Computed values

At the r2SCAN+rVV10 level, PdBrF (R-3m) shows a basal-plane hole effective mass of 20 m₀ and a c-axis hole effective mass of 42 m₀.
According to r2SCAN+U+rVV10, Tl2CaMnCl6 (R-3) has a basal-plane hole effective mass of 16 m₀.
According to r2SCAN+rVV10, BiIn2GaS6 (C2/c) has a hole band mass in a direction inclined at 6° to [100] of 0.86 m₀, a hole effective mass at 6° from the normal to the ab plane of 2.0 m₀ and a mh* along b of 2.1 m₀.
At the r2SCAN+rVV10 level, Rb2ReI2Br4 (I4/m) shows a basal-plane hole effective mass of 1.5 m₀.
According to r2SCAN, Na2Cu3(SeO3)4·4H2O (P21/c) has a m* of holes at 19° from the normal to (100) of 22 m₀ and a hole eff. mass (19° from c) of 43 m₀.
According to r2SCAN+rVV10, YHBrCl (P-6m2) has a basal-plane hole effective mass of 2.1 m₀ and a c-axis hole effective mass of 5.8 m₀.
At the r2SCAN level, CdUTiO6 (P-31c) shows a basal-plane hole effective mass of 1.2 m₀ and a c-axis hole effective mass of 6.3 m₀.
At the r2SCAN+rVV10 level, Li2PbGeBr6 (R3) shows a basal-plane hole effective mass of 1.4 m₀ and a c-axis hole effective mass of 1.3 m₀.
At the r2SCAN+U level, CoSn2V3(PO4)6 (P1) shows a hole effective mass mh* at 7° to the [10−1] axis of 4.8 m₀ and a hole effective mass at 10° from the normal to the ac plane of 18 m₀.
According to r2SCAN, Cs3TlNp2O9 (P-3m1) has a basal-plane hole effective mass of 1.9 m₀ and a c-axis hole effective mass of 1.0 m₀.
According to r2SCAN+rVV10, NH4ZrF5·H2O (P2_1/c) has a hole effective mass mh* at 22° to the [101] axis of 22 m₀ and a mh* along b of 38 m₀.
At the r2SCAN+rVV10 level, Cs2US4 (I4/mmm) shows a basal-plane hole effective mass of 1.1 m₀ and a c-axis hole effective mass of 3.8 m₀.